DFT results

## BaSr₂S₃ (Immm, No. 71), Cl_S center (site 1 of 2), 1 in 15
r2SCAN meta-GGA results
lattice parameter a: 4.353 Å
lattice constant b: 6.180 Å
unit cell dimension c: 13.10 Å
mean distance between the dopant and its 6 nearest neighbours: 3.183 Å
per-atom volume change ΔV/V_0: -0.342 %

## Ti₄GaC₂ (Cmcm, No. 63), neutral V_Ti center (14-fold site), 42-atom cell, from the pure elements
GGA-PBEsol results
E_f: 3.97 eV

## Mg₈Rh₂Au (C2/m, No. 12)
MACE-MPA-0 (machine-learned potential) results
remark: without LO-TO splitting
ω_max(Γ): 299 1/cm

## Sr₂GdO₄ (Pbam, No. 55), (100) surface plane, 6.1 Å film
HISS results
maximum site-projected spin moment: 6.817 μ_B